formula; symmetry; case; method; remark; result
TiRe; Pm-3m; -; DFT-PBEsol; not checked against measurements; product of bulk resistivity and electron mean free path, ρ₀λ, for constant mean free path 6.18 ×10⁻¹⁶ Ω m²
gas-phase dissociative electron attachment e⁻ + Sn(allyl)Cl3 → Sn(allyl)Cl2 + Cl⁻; -; -; PBE0-D3(BJ)//ωB97X-D3(BJ); not checked against measurements; thermodynamic threshold (T = 0 K) 0.00 eV
rutile germanium dioxide; -; hydrogen in an interstitial position, most stable geometry for each charge state; DFT-r2SCAN; not checked against measurements; "trace of the relaxation volume tensor for q = +1, EF at the VBM 3.1 Å^3; relaxation volume for q = +1, EF at the CBM 11.3 Å^3; dΔE_f/dε for (001) in-plane biaxial strain (positive in tension), q = +1, εF = 0 at the VBM -71 meV/%; strain sensitivity of the defect formation energy under [100] uniaxial tensile stress, signed minimum over orientations (q = +1, Fermi level at VBM) -60 meV/%; maximum strain derivative of the defect formation energy over orientations, uniaxial tension along [100], charge state +1, Fermi level at the VBM 23 meV/%"
the reaction Mo(NH2)Cl4* → Mo(NH2)Cl3* + Cl* on Mo/N-terminated β-Mo2N(001); -; -; RPBE//rev-vdW-DF2; this method puts whole depositions too far uphill; reaction energy for separately adsorbed reactants and products -0.51 eV
rutile tin dioxide; No. 136; nitrogen atom occupying an oxygen lattice site, charge +3, spin 1, about C1 symmetry, nucleus: Sn with 6 O at 1.96 to 2.30 Å, 3.15 Å from the atom with the most spin; PBEsol on HSE06 geometries; "this charge is never the stable one; the isotropic part lacks core polarization"; "isotropic ¹¹⁹Sn hyperfine coupling constant A_iso -94.6 MHz; ¹¹⁹Sn dipolar hyperfine coupling T (A∥ = a_iso + 2T) -8.24 MHz"
methylated amorphous SiO2 with 2.8 Si-CH3/nm² and 1.4 OH/nm² (model of SiOCH); -; "reaction [C4H10O3Si]H* + Ru(EtCp)2 → [C4H10O3Si]Ru(EtCp)* + EtCpH (Ru(EtCp)2 = bis(ethylcyclopentadienyl)ruthenium) at a full inhibitor layer of butyltrihydroxysilane (bound by Si(nBu)(OH)3 → SiC4H11O3* + H*; 2.8 per nm²), less one molecule per cell,, at a gas pressure of 10 Pa, in a 1.45 nm² simulation cell"; transition-state theory on ωB97M-V//r2SCAN+rVV10; "not checked against measurements; an unconfirmed saddle; one patch of a glass that a learned potential made; the separated products may be too high; the slab may have a lower form; with estimated vibrations"; "log10(r_net / s⁻¹) per site at 150 °C, competing reactions neglected -15.3; log10(r_net / s⁻¹) per site at 250 °C, competing reactions neglected -11.6; log10(r_net / s⁻¹) per site at 350 °C, competing reactions neglected -9.6"
amorphous TiO2 film surface with an areal OH density of 4.1/nm²; -; reaction Ru(tmm)(CO)3 → Ru(tmm)(CO)2* + CO (Ru(tmm)(CO)3 = tricarbonyl(trimethylenemethane)ruthenium), supercell area of 1.46 nm²; r2SCAN+rVV10; one patch of a glass that a learned potential made; "dTS(Ru–O) of the bond formed in the reaction 2.79 Å; dTS(Ru–C) of the bond cleaved in the reaction 2.77 Å; lower bound on ν_imag of the transition state 133 cm^-1"
CH3CHOH adsorbed on F-precovered Mo(110) with 10.7 F atoms per nm²; -; A = 1.12 nm²; optB88-vdW//rev-vdW-DF2; "the same calculation in rev-vdW-DF2 missed its lab check on clean surfaces; the layer rearranges into a higher form than its reference, and a lower one may exist; the layer has a lower arrangement that the search missed"; "energy of formation from CH4(g), H2O(g) and H2(g) 1.16 eV; adsorption energy penalty vs. the clean surface (positive = weaker binding) 0.19 eV"
t-HfO2 (001) slab in vacuum (P42/nmc, 6 cation layers); -; indices referred to a 3.6 × 3.6 × 5.2 Å cell, 1 × (2 N substituting for 3 O) per 25 Å² surface cell on each side; r2SCAN+rVV10; "not checked against measurements; the film left that phase as it relaxed, and what it became depends on the search"; "cation layer 1 effective coordination number (layers numbered from the surface, mean of top and bottom) 4.9; cation layer 2 effective coordination number (layers numbered from the surface, mean of top and bottom) 6.1; cation layer 3 effective coordination number (layers numbered from the surface, mean of top and bottom) 6.9"
layer of Br adatoms on the Si-terminated TiSi(210) surface (b < c < a setting); -; A = 0.97 nm²; RPBE//rev-vdW-DF2; not checked against measurements; "adlayer formation energy per adsorbate at 9.2/nm², with gas-phase Br2 as the reference state -0.94 eV; adlayer formation energy per adsorbate at 10.3/nm², with gas-phase Br2 as the reference state -0.71 eV"
amorphous InGaZnO4 (cooled at 270 K/ps); -; "Ga atom (bonded to 4 O; 3.41 Å from the defect) at an O vacancy (charge 0; the missing O was bonded to 1 In, 1 Ga and 2 Zn; nearest metals Ga at 1.5 Å, Zn at 1.8 Å, In at 2.3 Å, Zn at 2.6 Å and Ga at 3.4 Å)"; LAK on r2SCAN geometries; "such values missed their lab check; a learned potential made the glass; the structure isn't a minimum in HSE06; includes a lasting rearrangement of the glass"; C_Q(⁷¹Ga) 20.7 MHz
the reaction CH3CCH3* + O* → CH3CCH2* + OH* on W(110); -; -; rev-vdW-DF2; this method missed its lab check; ETS − EIS, with the reactants adsorbed separately as the initial state 1.18 eV